Compound, Space group, Case, Theory, Result
LaPdGeP, No. 129, -, AM05, density of states within about 0.2 eV of the Fermi level 0.490 states/eV per atom
Ga₃AlPSb₃, No. 8, +1% biaxial strain in the (010) plane, r²SCAN, "energy relative to the unstrained cell 2.172 meV/atom; mean in-plane stress, positive in tension 1.294 GPa"
BaAgAuSiSe₄, No. 5, -, PBEsol+D3, mean electron mass 0.24 m_e
Mg₄S₂SeTe, No. 38, -, PBEsol+D3(BJ), volume 25.6 Å³/atom